Calculated properties

crystal; symmetry; functional; result
Sn2CuMgBa; I-4m2; DFT-r2SCAN; average interband ε₂ between 800 and 2500 nm 15
Zn2MnO3; Cc; r2SCAN+U; CBM effective mass 0.24 m0
PdBrF; R-3m; r2SCAN+rVV10; "conduction-band density-of-states effective mass 1.2 m0; Nc at 300 K 3.2e+19 cm^-3; energy separation to the next conduction band 0.30 eV; effective mass (holes) 24 m0; mh* (DOS) 25 m0; VB effective density of states at 300 K 3.1e+21 cm^-3"
CoMn3P4O16; Pm; r2SCAN+U; "elastic modulus c44 21.1 GPa; elastic modulus c55 56.3 GPa; elastic modulus c66 24.3 GPa; elastic modulus c15 1.7 GPa; elastic modulus c25 5.5 GPa; elastic modulus c35 -2.2 GPa"